crystal & space group & functional & volume per atom [Å³/atom] \\
\hline
BaMg$_2$P$_2$ & P$\bar{3}$m1 & r2SCAN & 25.1 \\
orthorhombic FeGaO$_3$ & - & r²SCAN+U & 10.5 \\
Mn31MoN32 & I4/mmm & r2SCAN & 9.2 \\
Ge$_2$Se$_6$Si & Ibam & r²SCAN+rVV10 & 27.2 \\
BiHf & P4/nmm & r²SCAN+D4 & 26.8 \\
AgInSSe & I2$_1$2$_1$2$_1$ & r²SCAN+rVV10 & 25.8 \\
Y6Ni2Pt & P-62m & r2SCAN & 24.1 \\
Ba$_4$OZn & Cmcm & r2SCAN & 44.9 \\